{"formula": "non-crystalline In-Ga oxide of metal composition In:Ga = 1:5", "case": "O atom (bonded to 1 In and 2 Ga; 2.96 Å from the defect) at interstitial H (charge -1; as a hydroxyl; nearest metals Ga at 2.3 Å, Ga at 2.8 Å, Ga at 2.8 Å, Ga at 2.8 Å and Ga at 3.2 Å)", "xc": "r2SCAN", "remark": "such values missed their lab check; a learned potential made the glass; the structure isn't a minimum in HSE06; metals trap two of the electrons, and in HSE06 such forms are almost never as stable as charge +1", "NQCC C_Q for ¹⁷O [MHz]": 5.29, "quadrupolar asymmetry parameter ηQ": 0.59}
{"formula": "non-crystalline Ga-Zn oxide of metal composition Ga:Zn = 1:1", "case": "O atom (bonded to 1 Ga and 2 Zn; 2.68 Å from the defect) at interstitial H (charge -1; as H on metal; nearest metals Zn at 1.7 Å, Zn at 1.8 Å, Ga at 3.0 Å, Ga at 3.1 Å and Ga at 3.1 Å)", "xc": "HSE06 on r²SCAN geometries", "remark": "such values missed their lab check; a learned potential made the glass; usually not the lowest form at this charge", "NQCC C_Q for ¹⁷O [MHz]": 5.53}